the TaH$_2$(CH$_3$)$_3$···SiH$_3$Cl product complex formed by gas-phase ligand exchange between TaH(CH$_3$)$_3$Cl and SiH$_4$ (S = 0) was studied in ωB97X-D3(BJ), where its H-Si Mayer bond order (additional bond between the two reactants) equals 0.34 and its total Hirshfeld charge on the first reactant's atoms equals 0.07 e.